{"formula": "rutile SnO2", "sg": "P42/mnm", "case": "P(Sn) center, q = +1, defect density 1×10²⁰ cm⁻³, without phonon-carrier scattering, orientational average", "xc": "PBEsol (partly with r2SCAN force constants) + T-matrix and Boltzmann transport", "remark": "the same calculation in r2SCAN missed its lab check on dopants that give free carriers; the defect's scattering is probably a little low", "lattice thermal conductivity at 300 K with defect scattering from force-constant changes only [W/m-K]": 30.6}